Calculated properties

Zr3TiCo2Ni2Ge4 (Pm) / r²SCAN / density 7.813 g/cm³ / mean distance to the nearest neighbour 2.487 Å / lattice constant a 6.490 Å / lattice constant b 3.844 Å / lattice constant c 7.218 Å / β of the conventional cell 90.24 °
BeCd₃Te₃Se (R3m, rhombohedral) / HSE / density 5.590 g/cm³ / mean distance to the nearest neighbour 2.516 Å / lattice constant a 8.823 Å / lattice constant c 10.68 Å / mean distance from Se to its nearest neighbour 2.274 Å / mean distance from Te to its nearest neighbour 2.487 Å
W₄RuIr₃ (Fmm2, orthorhombic) / r²SCAN / density 19.67 g/cm³ / mean distance to the nearest neighbour 2.720 Å / lattice constant a 5.556 Å / lattice constant b 8.936 Å / lattice constant c 9.613 Å / mean distance from Ir to its 12 nearest neighbours 2.766 Å
Sc8Te7Se5 (P1) / HSE / density 4.947 g/cm³ / mean distance to the nearest neighbour 2.761 Å / lattice constant a 7.000 Å / lattice constant b 7.006 Å / lattice constant c 12.65 Å / mean distance from Te to its 4 nearest neighbours 2.901 Å
BaPb₂Sc₄O₉ (R3̄m, rhombohedral) / HSE / density 6.428 g/cm³ / mean distance to the nearest neighbour 2.167 Å / lattice constant a 5.768 Å / lattice constant c 23.55 Å / mean distance from Ba to its 9 nearest neighbours 2.953 Å / mean distance from Pb to its 9 nearest neighbours 2.814 Å
Sc₂VFeO₆ (P2₁/c, monoclinic) / r²SCAN / density 4.735 g/cm³ / mean distance to the nearest neighbour 1.999 Å / lattice constant a 5.043 Å / lattice constant b 5.367 Å / lattice constant c 9.097 Å / β of the conventional cell 123.5 °
RuCo₂Pt₂Al₅ (Amm2, orthorhombic) / r²SCAN / density 9.562 g/cm³ / mean distance to the nearest neighbour 2.491 Å / lattice constant a 3.132 Å / lattice constant b 4.061 Å / lattice constant c 20.32 Å / mean distance from Pt to its 8 nearest neighbours 2.621 Å